First-principles data

Experiment gives CuI (sphalerite, F-43m) a band gap of 2.95 eV (298 K, direct). CuI (space group P63/mmc) was studied in vdW-DF3-opt2, where its calculated band gap equals 1.5 eV.